Li3NpS4 in P2/c, #13; DFT (r2SCAN); hole effective mass along the b axis: 1.8 mₑ; hole eff. mass (c direction): 2.7 mₑ; mh* normal to the bc plane: 38 mₑ
La2AuIn in Fm-3m, #225; DFT (r2SCAN); single-crystal elastic constant C11: 71.4 GPa; single-crystal elastic constant C12: 50.2 GPa; single-crystal elastic constant C44: 16.6 GPa
DyH2I in R-3m, #166; r2SCAN+rVV10; splitting of the top two valence bands: 0.94 eV
C22H36N6NiO2S4 in P-1, #2; r2SCAN+rVV10; closest N–H contact distance: 1.06 Å; closest H–C contact distance: 1.09 Å; closest C–O contact distance: 1.24 Å; closest N–C contact distance: 1.32 Å; closest C–S contact distance: 1.70 Å; closest Ni–S contact distance: 2.15 Å
CsK2PuI6 in R3, #146; r2SCAN+rVV10; formation enthalpy: -1.57 eV/atom
LaY2As3 in P-3m1; r2SCAN+rVV10; g(EF): 0.071 per eV per atom
YScO2Se in P2_1/m, #11; DFT (r2SCAN); electron density-of-states effective mass: 1.3 mₑ; 300 K effective density of conduction-band states NC: 3.7e+19 cm^-3; splitting between the lowest and second-lowest conduction bands: 0.00 eV; hole mass: 0.78 mₑ; m*_DOS,h: 1.9 mₑ; Nv at 300 K: 6.4e+19 cm^-3
Fe4CoGa2 in R-3m; DFT (r2SCAN); CIE L*: 78; a*: 0.00; color parameter b*: 7; chroma in the CIE L*a*b* colour space: 7
La3Ag3Sb4 in I-43d, #220; r2SCAN+rVV10; shear modulus of elasticity: 39.3 GPa; tensile modulus: 99.7 GPa; Poisson's ratio: 0.27; ρ: 7.74 g cm⁻³; bulk modulus (K): 71.7 GPa; elastic anisotropy index Aᵁ: 0.02
HgGa2Se2S2 in C2, #5; r2SCAN+SOC; split-off energy Δso: 0.24 eV; valence-band spin splitting Δv: 0.00 meV; valence-band spin-splitting coefficient α: 0.23 eV Å; spin splitting of the conduction band: 0.00 meV; conduction-band spin-splitting constant α: 0.23 eV Å
Li2AgBiF6 in R3, #146; hybrid DFT (HSE06); calculated band gap: 5.32 eV
Ca3IrO6 in P2_1/c, #14; DFT (r2SCAN); Curie-Weiss temperature θCW: -194 K